Simulation summary

Crystal, Space group, System, Functional, Remark, Result
CoPdSb2(10-10) slab, P-3m1, 17.1 Å thick, HISS, -, average DOS within approximately ±0.2 eV of the Fermi level 0.411 states/eV per atom
Ti2TaSi6, C222, "(001) surface, 19.6 Å film", DFT (PBEsol), -, average DOS within approximately ±0.2 eV of the Fermi level 0.428 states/eV per atom
NiSn(11-20) slab, P6_3/mmc, 13.7 Å thick, vdW-DF2, -, average DOS within approximately ±0.2 eV of the Fermi level 0.558 states/eV per atom
La4InGa2, R-3m, -, hybrid DFT (HSE06), -, average DOS within approximately ±0.2 eV of the Fermi level 0.848 states/eV per atom
WMoCr, -, "(100) slab, ~9 Å thick, indexed on the ordered crystal's axes, outermost Cr replaced by Mn", DFT (PBEsol), -, average DOS within approximately ±0.2 eV of the Fermi level 0.907 states/eV per atom; spin polarisation of the electronic states near the Fermi level -16.43 %; max. atomic spin moment ms 2.472 μ_B
Sc6Zr2Ag, P-62m, -, BEEF-vdW, -, average DOS within approximately ±0.2 eV of the Fermi level 1.242 states/eV per atom
Ca3Ga4Al2(010) slab, C2/m, 4.4 Å thick, r²SCAN+SOC, -, average DOS within approximately ±0.2 eV of the Fermi level 0.618 states/eV per atom
HfZrSeTe3, Cm, "sheet, 2 layers", rVV10, -, average DOS within approximately ±0.2 eV of the Fermi level 0.206 states/eV per atom
HfZrTaS6, P312, -, r²SCAN+SOC, -, average DOS within approximately ±0.2 eV of the Fermi level 0.394 states/eV per atom
YPo(001) slab, Fm-3m, 9.4 Å thick, DFT (PBEsol), -, average DOS within approximately ±0.2 eV of the Fermi level 0.564 states/eV per atom
MnFeAl4, P4/mmm, -, WC, -, average DOS within approximately ±0.2 eV of the Fermi level 0.369 states/eV per atom; spin polarisation of the electronic states near the Fermi level -73.91 %; max. atomic spin moment ms 1.034 μ_B
ordered CoGa0.5Al0.5, -, "(110) slab, ~8 Å thick", HSEsol, -, average DOS within approximately ±0.2 eV of the Fermi level 0.327 states/eV per atom
Cu6Zn, R-3, -, r²SCAN+D3(BJ), -, average DOS within approximately ±0.2 eV of the Fermi level 0.259 states/eV per atom
ZrSnS2Te2, Pm, "freestanding sheet, 1L", rVV10, -, average DOS within approximately ±0.2 eV of the Fermi level 0.288 states/eV per atom
CaNi2Ga2, P4/nmm, -, HISS, -, average DOS within approximately ±0.2 eV of the Fermi level 0.414 states/eV per atom
MnFeNi2(11-20) slab, R3m, 3.7 Å thick, hybrid DFT (HSE06), doubtful: the result may owe much to the strain of another method's geometry, average DOS within approximately ±0.2 eV of the Fermi level 0.172 states/eV per atom; spin polarisation of the electronic states near the Fermi level 25.75 %; max. atomic spin moment ms 4.158 μ_B
RuRh, -, "(10-11) slab, thickness ≈ 9 Å, indexed as {20-21} in the underlying hexagonal cell, Ni substituted for the outermost Rh", DFT (PBEsol), -, average DOS within approximately ±0.2 eV of the Fermi level 1.304 states/eV per atom
Rh2CoCu2Al5, Amm2, "(010) surface, 4.2 Å film", EV93, -, average DOS within approximately ±0.2 eV of the Fermi level 0.601 states/eV per atom; spin polarisation of the electronic states near the Fermi level 0.71 %; max. atomic spin moment ms 0.118 μ_B
Sr2Ti2Bi2OF2(100) slab, I4/mmm, 8.1 Å thick, BEEF-vdW, -, average DOS within approximately ±0.2 eV of the Fermi level 0.477 states/eV per atom
Ta2NbSi2(100) slab, P4/mbm, 13.4 Å thick, DFT (r2SCAN), -, average DOS within approximately ±0.2 eV of the Fermi level 0.548 states/eV per atom
Au5Cu4Ge(101) slab, P4/mmm, 6.1 Å thick, DFT (r2SCAN), -, average DOS within approximately ±0.2 eV of the Fermi level 0.357 states/eV per atom
Sr2Ga2Ge, C2/m, -, optPBE-vdW, -, average DOS within approximately ±0.2 eV of the Fermi level 0.376 states/eV per atom
ScGeO, -, "(100) slab, ~7 Å thick, indexed on the ordered crystal's axes, outermost Sc replaced by La", DFT (PBEsol), doubtful, average DOS within approximately ±0.2 eV of the Fermi level 0.365 states/eV per atom
anti-rutile Ti2N(110) slab, -, 6.9 Å thick, hybrid DFT (HSE06), -, average DOS within approximately ±0.2 eV of the Fermi level 0.420 states/eV per atom